Compound & System & Theory & Remark & log10 of the attempt frequency in s⁻¹ at 900 °C, including the zero-point energy factor \\
\hline
hydrogenated amorphous SiCN with 39 atomic percent hydrogen (simulated as Si$_{36}$N$_{22}$C$_{28}$H$_{54}$) & reaction Si-H + NH3 → Si-NH2 + H2 of one molecule with one Si-H bond, single site chosen for low TS energy, bond length: 1.49 Å, attacked Si coordination: 1 H + 1 N + 2 C, leaving H coordination: 1 Si & transition-state theory on r²SCAN+rVV10 & not checked against measurements; the glass is a bond-switching model; the highest of 2 saddles; no tunnelling or back reaction & 11.9 \\